First-principles data

[DFT-LDA] h-boron nitride, (0001) biaxial strain, ε = -3%: strain energy Es = 61.28 meV per atom, direction-averaged in-plane stress σip (positive for tension) = -40.94 GPa
[MEAM (force field)] AlN (aluminum nitride), (0001) biaxial strain, ε = -0.75%: strain energy Es = 1.324 meV per atom, direction-averaged in-plane stress σip (positive for tension) = -2.758 GPa